Relaxed structures from a DFT study of the reaction O-H* + AlMe3 → O-AlMe2* + CH4 (first ligand exchange) on chlorinated α-Al2O3(0001), with 5.1 terminal Cl and 5.1 bridging OH per nm²

They can include metastable forms, forms that only their symmetry keeps from distorting, and reference structures, such as a clean host or a free molecule. Many lattices were held, and may come from another functional. Learned potentials proposed many of the starting structures, and made any amorphous part.

A slab (57 Al, 3 C, 14 Cl, 23 H and 84 O atoms), relaxed in r2SCAN+rVV10 with the first 49 atoms held:
181
Lattice="12.5758 0 0 -6.2879 10.891 0 0 0 30" pbc="T T F"
Cl 7.958 1.451 6
Cl 3.473 2.996 6
Cl -1.035 4.543 6
Cl 7.07 6.114 6
Cl 2.557 7.667 6
Cl -1.926 9.218 6
Cl 6.163 10.778 6
H 1.761 1.189 7.833
H 9.84 2.75 7.829
H 5.354 4.301 7.833
H 0.86 5.86 7.831
H -3.632 7.416 7.831
H 4.453 8.972 7.831
H -0.038 10.528 7.832
Al 7.937 1.525 8.087
Al 3.446 3.079 8.087
Al -1.046 4.635 8.087
Al 7.04 6.192 8.087
Al 2.547 7.748 8.087
Al -1.944 9.303 8.087
Al 6.141 10.86 8.087
O 1.212 1.088 8.631
O 9.296 2.645 8.631
O 4.805 4.2 8.631
O 0.312 5.756 8.629
O -4.177 7.312 8.631
O 3.905 8.868 8.629
O -0.585 10.424 8.63
O 10.987 0.624 8.8
O 3.785 1.535 8.829
O 6.496 2.179 8.801
O -0.706 3.09 8.828
O 2.005 3.735 8.8
O 7.377 4.646 8.828
O -2.487 5.291 8.801
O 2.886 6.202 8.827
O 5.598 6.847 8.8
O -1.605 7.758 8.828
O 1.106 8.403 8.801
O 6.479 9.314 8.828
O -3.385 9.959 8.801
O 1.988 10.87 8.827
Al 5.338 1.126 9.641
Al 0.847 2.682 9.64
Al 8.931 4.238 9.641
Al 4.44 5.794 9.639
Al -0.051 7.349 9.64
Al -4.543 8.906 9.64
Al 3.542 10.462 9.64
Al 2.735 0.519 9.986
Al 10.819 2.075 9.984
Al 6.326 3.632 9.981
Al 1.833 5.191 9.983
Al -2.656 6.744 9.985
Al 5.428 8.299 9.982
Al 0.939 9.854 9.987
O 4.31 0.076 10.885
O 6.743 0.544 10.911
O 9.609 0.962 10.921
O -0.181 1.633 10.878
O 2.253 2.103 10.907
O 5.118 2.517 10.918
O 7.9 3.19 10.874
O 10.338 3.657 10.905
O 0.625 4.077 10.919
O 3.405 4.75 10.872
O 5.843 5.212 10.898
O 8.711 5.631 10.915
O -1.082 6.308 10.88
O 1.355 6.776 10.915
O 4.216 7.188 10.918
O 7.006 7.859 10.871
O -3.13 8.329 10.916
O -0.27 8.744 10.933
O 2.509 9.415 10.881
O 4.947 9.881 10.908
O -4.756 10.3 10.921
Al 8.07 1.56 11.731
Al 3.578 3.118 11.722
Al -0.914 4.673 11.73
Al 7.169 6.226 11.721
Al 2.683 7.786 11.747
Al 6.276 10.889 11.735
Al -1.807 9.338 11.751
Al 5.404 1.027 12.24
Al 0.913 2.583 12.239
Al 9.002 4.14 12.235
Al 4.499 5.703 12.23
Al 0.017 7.258 12.247
Al -4.466 8.808 12.241
Al 3.61 10.368 12.245
O 3.861 1.62 13.049
O 7.458 4.735 13.04
O 5.831 6.705 13.036
O 6.574 9.411 13.037
O 8.351 0.066 13.058
O 11.227 0.492 13.064
O 1.092 0.952 13.101
O 6.729 2.042 13.062
O 9.17 2.51 13.091
O -0.625 3.176 13.054
O 2.235 3.603 13.058
O 4.671 4.071 13.075
O -2.253 5.153 13.053
O 0.19 5.624 13.095
O 2.964 6.302 13.059
O 8.283 7.174 13.089
O -1.522 7.857 13.075
O 1.34 8.275 13.095
O 3.778 8.732 13.096
O -3.144 9.825 13.091
O -0.711 10.292 13.125
Al 2.656 0.518 14.007
Al 10.743 2.066 14.011
Al 6.244 3.635 13.975
Al 1.76 5.19 14.002
Al -2.731 6.734 14.009
Al 5.364 8.282 13.978
Al 0.864 9.849 14.018
Al 8.137 1.47 14.318
Al 3.624 3.033 14.301
Al -0.849 4.571 14.315
Al 7.238 6.126 14.308
Al -6.22 10.799 14.328
Al 2.755 7.709 14.357
Al -1.743 9.245 14.362
O 9.673 1.056 15.135
O 5.177 2.632 15.101
O 0.7 4.166 15.148
O 8.781 5.718 15.148
O 4.307 7.269 15.148
O 5.196 9.731 15.132
O 6.981 0.419 15.191
O 2.49 1.973 15.17
O -2.006 3.53 15.174
O 6.077 5.081 15.162
O 1.598 6.646 15.197
O 6.848 7.719 15.237
O -2.91 8.207 15.224
O -0.186 8.822 15.196
O -4.669 10.387 15.179
O 7.762 3.058 15.333
O 3.268 4.615 15.326
O -1.238 6.171 15.281
O -0.306 1.484 15.367
O 2.441 9.302 15.424
O -2.07 10.85 15.416
Al 5.549 1.124 15.847
Al 1.041 2.619 15.888
Al 9.122 4.172 15.886
Al 4.635 5.724 15.883
Al 0.134 7.249 15.897
Al -4.397 8.818 15.9
Al 3.813 10.438 15.895
H 2.742 4.493 16.139
H -1.725 6.044 16.119
H 6.354 7.626 16.077
H 11.795 1.271 16.21
H 7.243 2.94 16.154
H 1.884 9.251 16.242
H -2.596 10.685 16.224
H 0.695 9.601 17.288
H -1.935 9.348 17.576
Cl 10.769 0.052 17.844
Cl 5.803 1.809 17.882
Cl 7.581 8.55 17.903
Cl 1.153 2.719 17.975
Cl 9.065 4.201 17.974
Cl 4.538 5.719 17.972
Cl -0.159 6.89 17.952
H 1.876 10.739 18.029
C 1.188 9.913 18.218
H -2.807 10.754 18.304
C -2.092 9.938 18.49
H 1.728 9.073 18.658
H -2.614 9.255 19.167
Al -0.381 10.578 19.231
C 6.002 0.416 21.031
H 6.894 1.029 21.192
H 5.129 1.037 21.255
H -0.263 10.51 21.784

A slab (57 Al, 3 C, 14 Cl, 23 H and 84 O atoms), relaxed in r2SCAN+rVV10 with the first 49 atoms held:
181
Lattice="12.5758 0 0 -6.2879 10.891 0 0 0 30" pbc="T T F"
Cl 7.958 1.451 6
Cl 3.473 2.996 6
Cl -1.035 4.543 6
Cl 7.07 6.114 6
Cl 2.557 7.667 6
Cl -1.926 9.218 6
Cl 6.163 10.778 6
H 1.761 1.189 7.833
H 9.84 2.75 7.829
H 5.354 4.301 7.833
H 0.86 5.86 7.831
H -3.632 7.416 7.831
H 4.453 8.972 7.831
H -0.038 10.528 7.832
Al 7.937 1.525 8.087
Al 3.446 3.079 8.087
Al -1.046 4.635 8.087
Al 7.04 6.192 8.087
Al 2.547 7.748 8.087
Al -1.944 9.303 8.087
Al 6.141 10.86 8.087
O 1.212 1.088 8.631
O 9.296 2.645 8.631
O 4.805 4.2 8.631
O 0.312 5.756 8.629
O -4.177 7.312 8.631
O 3.905 8.868 8.629
O -0.585 10.424 8.63
O 10.987 0.624 8.8
O 3.785 1.535 8.829
O 6.496 2.179 8.801
O -0.706 3.09 8.828
O 2.005 3.735 8.8
O 7.377 4.646 8.828
O -2.487 5.291 8.801
O 2.886 6.202 8.827
O 5.598 6.847 8.8
O -1.605 7.758 8.828
O 1.106 8.403 8.801
O 6.479 9.314 8.828
O -3.385 9.959 8.801
O 1.988 10.87 8.827
Al 5.338 1.126 9.641
Al 0.847 2.682 9.64
Al 8.931 4.238 9.641
Al 4.44 5.794 9.639
Al -0.051 7.349 9.64
Al -4.543 8.906 9.64
Al 3.542 10.462 9.64
Al 2.737 0.519 9.984
Al 10.816 2.075 9.985
Al 6.329 3.631 9.985
Al 1.833 5.188 9.98
Al -2.658 6.743 9.979
Al 5.429 8.299 9.98
Al 0.937 9.861 9.988
O 4.321 0.072 10.881
O 6.753 0.548 10.931
O 9.599 0.956 10.943
O -0.188 1.634 10.874
O 2.246 2.108 10.896
O 5.129 2.519 10.922
O 7.896 3.188 10.889
O 10.333 3.652 10.905
O 0.621 4.077 10.917
O 3.405 4.748 10.871
O 5.844 5.215 10.9
O 8.71 5.63 10.915
O -1.082 6.308 10.875
O 1.356 6.774 10.909
O 4.217 7.185 10.917
O 7.006 7.857 10.868
O -3.131 8.324 10.907
O -0.266 8.748 10.929
O 2.501 9.424 10.891
O 4.943 9.883 10.902
O -4.756 10.301 10.912
Al 3.579 3.113 11.715
Al -0.92 4.671 11.724
Al 7.172 6.225 11.725
Al 2.684 7.785 11.734
Al -1.808 9.33 11.736
Al 6.273 10.89 11.72
Al 8.069 1.568 11.773
Al 0.909 2.59 12.234
Al 8.994 4.137 12.245
Al 4.501 5.697 12.231
Al 0.017 7.25 12.236
Al -4.459 8.81 12.228
Al 5.41 1.031 12.259
Al 3.598 10.374 12.252
O 3.837 1.633 12.995
O 7.449 4.734 13.047
O -2.255 5.157 13.039
O 5.838 6.709 13.043
O 6.579 9.41 13.014
O 8.335 0.068 13.145
O 11.219 0.492 13.068
O 1.092 0.955 13.078
O 6.742 2.013 13.118
O 9.159 2.507 13.115
O -0.63 3.176 13.052
O 2.229 3.613 13.058
O 4.671 4.075 13.074
O 0.191 5.624 13.086
O 2.962 6.294 13.061
O 8.278 7.184 13.089
O -1.505 7.875 13.058
O 1.342 8.254 13.08
O 3.782 8.724 13.063
O -3.126 9.83 13.051
O -0.664 10.32 13.168
Al 5.366 8.284 13.94
Al 2.675 0.527 13.97
Al 10.735 2.07 14.018
Al 6.234 3.626 14
Al 1.75 5.194 14.005
Al -2.723 6.748 13.992
Al 0.901 9.792 14.025
Al 3.619 3.033 14.284
Al -0.859 4.575 14.305
Al 7.236 6.127 14.32
Al 2.765 7.696 14.336
Al -1.725 9.282 14.345
Al -6.202 10.806 14.298
Al 8.107 1.494 14.422
O 5.155 2.551 15.016
O 0.691 4.18 15.144
O 8.786 5.734 15.128
O 4.317 7.276 15.119
O 5.229 9.712 15.089
O -4.66 10.385 15.133
O 9.676 1.063 15.173
O 2.476 1.981 15.153
O -2.013 3.534 15.169
O 6.065 5.083 15.171
O -1.242 6.18 15.235
O 1.59 6.664 15.216
O -2.883 8.219 15.18
O -0.174 8.854 15.207
O 4.164 0.016 15.308
O 6.88 7.717 15.325
O 2.453 9.32 15.309
O -0.301 1.481 15.351
O 7.755 3.097 15.383
O 3.28 4.612 15.36
O 7.024 0.494 15.583
Al 3.855 10.417 15.837
Al 1.031 2.629 15.87
Al 9.128 4.204 15.895
Al 4.633 5.743 15.895
Al 0.105 7.264 15.902
Al -4.35 8.833 15.876
H -2.75 10.732 16.031
Al 5.408 1.218 16.125
H -1.72 6.056 16.083
H 6.304 7.63 16.107
H 11.825 1.233 16.202
H 7.166 3.024 16.194
H 2.747 4.462 16.163
H 1.986 9.168 16.223
H 1.873 7.996 17.52
Al 0.939 10.812 17.48
H -1.403 9.653 17.599
Cl 5.751 2.778 17.695
C -1.087 10.679 17.814
Cl 4.694 10.873 17.751
H 4.283 0.397 17.877
Cl -0.495 6.862 17.902
C 1.791 9.024 17.89
Cl 1.173 2.768 17.956
Cl 9.247 4.458 17.965
Cl 4.56 6.078 17.963
Cl -4.404 8.901 17.968
H 2.782 9.26 18.285
H 8.697 1.899 18.402
C 8.115 1.06 18.786
H 1.138 8.904 18.767
H -0.819 10.722 18.882
H 8.797 0.459 19.394
H 7.36 1.494 19.447

A slab (57 Al, 3 C, 14 Cl, 23 H and 84 O atoms), relaxed in r2SCAN+rVV10 with the first 49 atoms held:
181
Lattice="12.5758 0 0 -6.2879 10.891 0 0 0 30" pbc="T T F"
Cl 7.958 1.451 6
Cl 3.473 2.996 6
Cl -1.035 4.543 6
Cl 7.07 6.114 6
Cl 2.557 7.667 6
Cl -1.926 9.218 6
Cl 6.163 10.778 6
H 1.761 1.189 7.833
H 9.84 2.75 7.829
H 5.354 4.301 7.833
H 0.86 5.86 7.831
H -3.632 7.416 7.831
H 4.453 8.972 7.831
H -0.038 10.528 7.832
Al 7.937 1.525 8.087
Al 3.446 3.079 8.087
Al -1.046 4.635 8.087
Al 7.04 6.192 8.087
Al 2.547 7.748 8.087
Al -1.944 9.303 8.087
Al 6.141 10.86 8.087
O 1.212 1.088 8.631
O 9.296 2.645 8.631
O 4.805 4.2 8.631
O 0.312 5.756 8.629
O -4.177 7.312 8.631
O 3.905 8.868 8.629
O -0.585 10.424 8.63
O 10.987 0.624 8.8
O 3.785 1.535 8.829
O 6.496 2.179 8.801
O -0.706 3.09 8.828
O 2.005 3.735 8.8
O 7.377 4.646 8.828
O -2.487 5.291 8.801
O 2.886 6.202 8.827
O 5.598 6.847 8.8
O -1.605 7.758 8.828
O 1.106 8.403 8.801
O 6.479 9.314 8.828
O -3.385 9.959 8.801
O 1.988 10.87 8.827
Al 5.338 1.126 9.641
Al 0.847 2.682 9.64
Al 8.931 4.238 9.641
Al 4.44 5.794 9.639
Al -0.051 7.349 9.64
Al -4.543 8.906 9.64
Al 3.542 10.462 9.64
Al 2.735 0.521 9.986
Al 10.818 2.076 9.981
Al 6.324 3.634 9.984
Al 1.836 5.188 9.983
Al -2.66 6.742 9.98
Al 5.428 8.298 9.981
Al 0.939 9.857 9.986
O 4.317 0.074 10.888
O 6.745 0.549 10.922
O 9.606 0.963 10.919
O -0.184 1.634 10.872
O 2.251 2.105 10.902
O 5.124 2.519 10.923
O 7.892 3.194 10.882
O 10.331 3.659 10.901
O 0.622 4.078 10.915
O 3.406 4.748 10.877
O 5.841 5.215 10.906
O 8.706 5.633 10.919
O -1.086 6.31 10.882
O 1.354 6.773 10.912
O 4.22 7.186 10.916
O 7.006 7.858 10.873
O -3.127 8.319 10.915
O -0.272 8.744 10.93
O 2.503 9.416 10.886
O 4.947 9.884 10.901
O -4.756 10.298 10.916
Al 12.564 0.003 11.729
Al 8.074 1.57 11.74
Al 3.581 3.114 11.728
Al -0.921 4.666 11.724
Al 7.166 6.225 11.733
Al -1.809 9.332 11.736
Al 2.69 7.775 11.751
Al 0.91 2.586 12.234
Al 8.988 4.15 12.242
Al 4.498 5.698 12.244
Al 0.013 7.241 12.233
Al -4.471 8.811 12.234
Al 3.613 10.375 12.232
Al 5.408 1.031 12.258
O 8.343 0.102 13.048
O 3.851 1.635 13.021
O -0.632 3.175 13.042
O -2.256 5.165 13.047
O 6.567 9.411 13.03
O 11.219 0.495 13.056
O 1.085 0.952 13.083
O 6.719 2.027 13.116
O 9.16 2.516 13.08
O 2.231 3.609 13.055
O 4.674 4.071 13.098
O 7.444 4.744 13.054
O 0.187 5.62 13.089
O 2.964 6.312 13.064
O 5.83 6.717 13.056
O 8.277 7.19 13.1
O -1.482 7.872 13.112
O 1.314 8.255 13.08
O 3.769 8.733 13.064
O -3.13 9.824 13.05
O -0.658 10.285 13.158
Al 0.965 9.829 13.935
Al 2.662 0.527 13.977
Al 10.727 2.062 14.008
Al 6.235 3.631 14.042
Al 1.762 5.193 13.992
Al -2.732 6.747 14.008
Al 5.343 8.295 13.959
Al 8.111 1.512 14.347
Al 3.617 3.027 14.308
Al -0.859 4.565 14.299
Al 7.227 6.138 14.326
Al -1.747 9.295 14.344
Al -6.234 10.803 14.321
Al 2.733 7.765 14.391
O 9.643 1.054 15.121
O 5.136 2.6 15.135
O -2.017 3.525 15.149
O 0.684 4.177 15.143
O 8.777 5.737 15.139
O 5.17 9.727 15.109
O -4.678 10.384 15.139
O 2.454 1.98 15.154
O 6.058 5.103 15.184
O 1.589 6.643 15.186
O 4.292 7.298 15.151
O -2.884 8.225 15.198
O 4.153 0.03 15.251
O 7.761 3.089 15.328
O 3.256 4.619 15.338
O -1.251 6.163 15.287
O 6.866 7.731 15.328
O 2.31 9.366 15.287
O 6.956 0.427 15.355
O -0.328 1.477 15.362
O -0.179 8.872 15.378
Al 3.717 10.376 15.82
Al 1.008 2.622 15.876
Al 9.125 4.188 15.875
Al 4.608 5.745 15.889
Al 0.134 7.165 15.924
Al -4.36 8.839 15.887
H -2.738 10.768 15.997
Al 5.48 1.214 16.147
H 2.723 4.483 16.145
H -1.754 6.014 16.116
H 6.294 7.641 16.112
H 11.759 1.224 16.194
H 7.253 2.935 16.21
Al 0.658 9.981 16.643
Cl 10.768 0.082 17.74
H -1.54 9.67 17.651
C -1.104 10.68 17.679
H 4.278 0.422 17.797
Cl 6.379 2.486 17.767
Cl 9.361 4.435 17.938
Cl 1.192 2.768 17.958
Cl 4.51 5.863 17.974
Cl -0.203 6.88 17.97
Cl -4.44 8.88 17.978
H 2.474 8.866 18.172
C 1.637 9.563 18.262
H -0.624 10.82 18.648
H 2.019 10.486 18.707
H 0.933 9.13 18.976
H 2.384 6.983 19.981
H 1.747 5.376 20.384
C 1.988 6.361 20.782
H 1.087 6.819 21.19
H 2.735 6.265 21.569

A slab (57 Al, 3 C, 14 Cl, 23 H and 84 O atoms), relaxed in r2SCAN+rVV10 with the first 49 atoms held:
181
Lattice="12.5758 0 0 -6.2879 10.891 0 0 0 30" pbc="T T F"
Cl 7.958 1.451 6
Cl 3.473 2.996 6
Cl -1.035 4.543 6
Cl 7.07 6.114 6
Cl 2.557 7.667 6
Cl -1.926 9.218 6
Cl 6.163 10.778 6
H 1.761 1.189 7.833
H 9.84 2.75 7.829
H 5.354 4.301 7.833
H 0.86 5.86 7.831
H -3.632 7.416 7.831
H 4.453 8.972 7.831
H -0.038 10.528 7.832
Al 7.937 1.525 8.087
Al 3.446 3.079 8.087
Al -1.046 4.635 8.087
Al 7.04 6.192 8.087
Al 2.547 7.748 8.087
Al -1.944 9.303 8.087
Al 6.141 10.86 8.087
O 1.212 1.088 8.631
O 9.296 2.645 8.631
O 4.805 4.2 8.631
O 0.312 5.756 8.629
O -4.177 7.312 8.631
O 3.905 8.868 8.629
O -0.585 10.424 8.63
O 10.987 0.624 8.8
O 3.785 1.535 8.829
O 6.496 2.179 8.801
O -0.706 3.09 8.828
O 2.005 3.735 8.8
O 7.377 4.646 8.828
O -2.487 5.291 8.801
O 2.886 6.202 8.827
O 5.598 6.847 8.8
O -1.605 7.758 8.828
O 1.106 8.403 8.801
O 6.479 9.314 8.828
O -3.385 9.959 8.801
O 1.988 10.87 8.827
Al 5.338 1.126 9.641
Al 0.847 2.682 9.64
Al 8.931 4.238 9.641
Al 4.44 5.794 9.639
Al -0.051 7.349 9.64
Al -4.543 8.906 9.64
Al 3.542 10.462 9.64
Al 2.734 0.52 9.983
Al 10.818 2.076 9.983
Al 6.328 3.631 9.987
Al 1.837 5.187 9.984
Al -2.656 6.743 9.982
Al 5.428 8.299 9.982
Al 0.937 9.857 9.985
O 4.31 0.082 10.876
O 6.748 0.552 10.917
O 9.608 0.963 10.923
O -0.182 1.634 10.874
O 2.256 2.102 10.911
O 5.122 2.519 10.927
O 7.899 3.191 10.881
O 10.336 3.658 10.907
O 0.63 4.076 10.918
O 3.413 4.744 10.881
O 5.845 5.213 10.91
O 8.71 5.631 10.921
O -1.081 6.303 10.874
O 1.356 6.772 10.907
O 4.219 7.187 10.918
O 7.001 7.859 10.875
O -3.138 8.324 10.903
O -0.272 8.744 10.92
O 2.509 9.418 10.878
O 4.946 9.882 10.906
O -4.764 10.299 10.918
Al 12.56 0.002 11.73
Al 8.074 1.564 11.747
Al 3.582 3.112 11.741
Al -0.912 4.67 11.73
Al 7.171 6.227 11.732
Al 2.681 7.784 11.73
Al -1.814 9.339 11.725
Al 5.411 1.033 12.243
Al 0.92 2.586 12.236
Al 8.996 4.147 12.243
Al 4.509 5.691 12.242
Al 0.016 7.255 12.238
Al -4.478 8.807 12.234
Al 3.604 10.369 12.239
O -0.618 3.183 13.037
O 2.969 6.293 13.048
O 6.559 9.406 13.049
O -3.151 9.819 13.047
O 8.355 0.077 13.07
O 11.223 0.488 13.059
O 1.088 0.953 13.095
O 3.872 1.63 13.058
O 6.729 2.047 13.098
O 9.167 2.509 13.091
O 2.246 3.599 13.066
O 4.684 4.061 13.119
O 7.45 4.736 13.053
O -2.249 5.16 13.062
O 0.191 5.621 13.089
O 5.829 6.712 13.062
O 8.267 7.18 13.09
O -1.525 7.844 13.051
O 1.341 8.271 13.063
O 3.777 8.737 13.093
O -0.705 10.292 13.097
Al 2.66 0.509 13.988
Al 10.747 2.069 13.976
Al 6.259 3.627 14.031
Al 1.762 5.183 13.987
Al -2.737 6.735 14.007
Al 5.349 8.297 13.99
Al 0.863 9.853 14.005
Al 3.647 3.019 14.342
Al -0.833 4.58 14.319
Al 7.225 6.136 14.319
Al 2.741 7.691 14.32
Al -1.747 9.235 14.309
Al -6.233 10.799 14.327
Al 8.143 1.487 14.356
O -1.991 3.51 15.134
O 0.717 4.161 15.142
O 8.769 5.729 15.127
O 4.293 7.285 15.138
O -0.2 8.836 15.145
O -4.683 10.382 15.147
O 6.991 0.426 15.218
O 9.699 1.053 15.151
O 2.488 1.965 15.18
O 5.192 2.597 15.206
O 6.071 5.088 15.187
O 1.587 6.636 15.164
O -2.903 8.198 15.172
O 5.182 9.75 15.175
O -0.312 1.499 15.333
O 6.86 7.728 15.332
O 2.374 9.278 15.346
O -2.136 10.838 15.27
O 7.819 3.092 15.386
O 3.281 4.615 15.358
O -1.207 6.15 15.363
Al 5.512 1.023 15.887
Al 1.04 2.615 15.885
Al 9.192 4.222 15.882
Al 4.627 5.751 15.889
Al 0.14 7.285 15.883
Al -4.351 8.834 15.887
Al 3.736 10.395 15.885
H 11.705 1.402 16.125
H 2.709 4.525 16.142
H 6.32 7.625 16.137
H -2.669 10.722 16.079
H 7.304 3.008 16.237
H -1.682 5.937 16.206
H 1.846 9.145 16.156
H 6.069 3.287 17.417
Cl -2.723 4.738 17.83
Cl 5.135 0.498 17.946
H 7.593 2.387 17.922
Cl 0.984 2.68 17.971
Cl 4.593 5.914 17.973
Cl 0.241 7.416 17.965
Cl -4.428 8.868 17.974
Cl 3.687 10.471 17.975
C 6.827 3.128 18.195
H 7.305 4.086 18.405
H 3.531 3.374 19.354
Al 5.848 2.277 19.706
C 4.094 2.965 20.198
H 7.684 0.59 20.357
H 3.471 2.194 20.664
C 6.914 1.156 20.891
H 4.186 3.776 20.931
H 6.307 0.44 21.455
H 7.436 1.771 21.635

A slab (57 Al, 3 C, 14 Cl, 23 H and 84 O atoms), relaxed in r2SCAN+rVV10 with the first 49 atoms held:
181
Lattice="12.5758 0 0 -6.2879 10.891 0 0 0 30" pbc="T T F"
Cl 7.958 1.451 6
Cl 3.473 2.996 6
Cl -1.035 4.543 6
Cl 7.07 6.114 6
Cl 2.557 7.667 6
Cl -1.926 9.218 6
Cl 6.163 10.778 6
H 1.761 1.189 7.833
H 9.84 2.75 7.829
H 5.354 4.301 7.833
H 0.86 5.86 7.831
H -3.632 7.416 7.831
H 4.453 8.972 7.831
H -0.038 10.528 7.832
Al 7.937 1.525 8.087
Al 3.446 3.079 8.087
Al -1.046 4.635 8.087
Al 7.04 6.192 8.087
Al 2.547 7.748 8.087
Al -1.944 9.303 8.087
Al 6.141 10.86 8.087
O 1.212 1.088 8.631
O 9.296 2.645 8.631
O 4.805 4.2 8.631
O 0.312 5.756 8.629
O -4.177 7.312 8.631
O 3.905 8.868 8.629
O -0.585 10.424 8.63
O 10.987 0.624 8.8
O 3.785 1.535 8.829
O 6.496 2.179 8.801
O -0.706 3.09 8.828
O 2.005 3.735 8.8
O 7.377 4.646 8.828
O -2.487 5.291 8.801
O 2.886 6.202 8.827
O 5.598 6.847 8.8
O -1.605 7.758 8.828
O 1.106 8.403 8.801
O 6.479 9.314 8.828
O -3.385 9.959 8.801
O 1.988 10.87 8.827
Al 5.338 1.126 9.641
Al 0.847 2.682 9.64
Al 8.931 4.238 9.641
Al 4.44 5.794 9.639
Al -0.051 7.349 9.64
Al -4.543 8.906 9.64
Al 3.542 10.462 9.64
Al 2.734 0.52 9.983
Al 10.818 2.076 9.983
Al 6.328 3.631 9.987
Al 1.837 5.187 9.984
Al -2.656 6.743 9.982
Al 5.428 8.299 9.982
Al 0.937 9.857 9.985
O 4.31 0.082 10.876
O 6.748 0.552 10.917
O 9.608 0.963 10.924
O -0.181 1.634 10.874
O 2.256 2.102 10.911
O 5.122 2.519 10.928
O 7.899 3.191 10.881
O 10.336 3.658 10.908
O 0.631 4.076 10.917
O 3.413 4.744 10.881
O 5.845 5.213 10.91
O 8.71 5.63 10.921
O -1.081 6.303 10.874
O 1.355 6.771 10.907
O 4.219 7.187 10.918
O 7.001 7.859 10.875
O -3.137 8.324 10.903
O -0.272 8.745 10.92
O 2.509 9.418 10.878
O 4.946 9.881 10.906
O -4.764 10.299 10.918
Al 12.56 0.002 11.73
Al 8.074 1.564 11.748
Al 3.582 3.112 11.741
Al -0.912 4.67 11.729
Al 7.171 6.227 11.732
Al 2.681 7.784 11.73
Al -1.814 9.339 11.725
Al 5.411 1.034 12.243
Al 0.921 2.585 12.236
Al 8.997 4.147 12.243
Al 4.509 5.691 12.242
Al 0.016 7.254 12.237
Al -4.477 8.806 12.234
Al 3.603 10.369 12.239
O -0.617 3.183 13.038
O 2.968 6.293 13.047
O 6.559 9.406 13.049
O -3.151 9.819 13.047
O 8.355 0.076 13.07
O 11.223 0.487 13.059
O 1.088 0.953 13.096
O 3.872 1.63 13.058
O 6.728 2.047 13.098
O 9.167 2.508 13.091
O 2.246 3.599 13.066
O 4.684 4.061 13.119
O 7.451 4.735 13.053
O -2.249 5.159 13.062
O 0.191 5.621 13.089
O 5.829 6.712 13.061
O 8.268 7.179 13.09
O -1.524 7.844 13.051
O 1.341 8.27 13.063
O 3.777 8.738 13.092
O -0.705 10.292 13.097
Al 2.661 0.508 13.988
Al 10.747 2.068 13.976
Al 6.259 3.627 14.031
Al 1.762 5.183 13.988
Al -2.736 6.734 14.006
Al 5.35 8.297 13.99
Al 0.863 9.853 14.005
Al 3.647 3.019 14.342
Al -0.833 4.58 14.319
Al 7.226 6.136 14.319
Al 2.741 7.692 14.319
Al -1.747 9.235 14.309
Al -6.233 10.799 14.327
Al 8.142 1.488 14.357
O -1.99 3.51 15.134
O 0.717 4.162 15.144
O 8.769 5.729 15.128
O 4.292 7.286 15.136
O -0.2 8.836 15.146
O -4.683 10.382 15.149
O 6.99 0.427 15.221
O 9.699 1.053 15.151
O 2.489 1.966 15.181
O 5.192 2.598 15.206
O 6.071 5.088 15.186
O 1.588 6.636 15.165
O -2.902 8.197 15.171
O 5.182 9.75 15.176
O -0.312 1.498 15.331
O 6.86 7.727 15.332
O 2.374 9.278 15.345
O -2.136 10.838 15.269
O 7.819 3.092 15.385
O 3.282 4.615 15.359
O -1.206 6.151 15.362
Al 5.51 1.025 15.888
Al 1.039 2.615 15.884
Al 9.192 4.221 15.882
Al 4.628 5.752 15.887
Al 0.141 7.285 15.882
Al -4.351 8.833 15.886
Al 3.736 10.395 15.885
H 11.707 1.398 16.125
H 2.709 4.524 16.142
H 6.324 7.62 16.139
H -2.668 10.72 16.079
H 7.304 3.006 16.237
H -1.682 5.939 16.205
H 1.847 9.145 16.156
H 6.057 3.289 17.413
Cl -2.727 4.733 17.832
Cl 5.116 0.502 17.947
H 7.571 2.368 17.914
Cl 0.973 2.674 17.97
Cl 4.602 5.926 17.97
Cl 0.237 7.415 17.965
Cl -4.423 8.859 17.973
Cl 3.683 10.477 17.974
C 6.816 3.122 18.188
H 7.309 4.072 18.396
H 3.518 3.392 19.337
Al 5.828 2.291 19.703
C 4.092 3.026 20.192
H 7.62 0.559 20.368
H 3.466 2.298 20.719
C 6.872 1.159 20.897
H 4.216 3.879 20.87
H 6.246 0.473 21.477
H 7.418 1.771 21.626
